First-principles data

Task: estimate the harmonic transition-state theory on RPBE//rev-vdW-DF2 result for CCHCHC(ads) → CCHCC(ads) + H(ads) on the Rh(211) surface.
Answer: log10 of the forward rate constant in s⁻¹ at 200 °C 1.5, log10 of the forward rate constant in s⁻¹ at 300 °C 3.6, log10 of the forward rate constant in s⁻¹ at 400 °C 5.2 and log10 of the backward rate constant in site⁻¹ s⁻¹ at 300 °C and unit coverages 7.7

Q: What does harmonic transition-state theory on optB88-vdW//rev-vdW-DF2 give for the reaction Al(C2H5)(Cp)* → Al(C2H5)* + (Cp)* on Al-terminated RuAl(100) (remark: the same calculation in rev-vdW-DF2 missed its lab check on barriers; the barrier may be too low, as DFT didn't follow the whole path)?
A: The log10 of the forward rate constant in s⁻¹ at 200 °C is 4.5, the log10 of the forward rate constant in s⁻¹ at 300 °C is 6.0, the log10 of the forward rate constant in s⁻¹ at 400 °C is 7.1 and the log10 of the backward rate constant in site⁻¹ s⁻¹ at 300 °C and unit coverages is 7.2.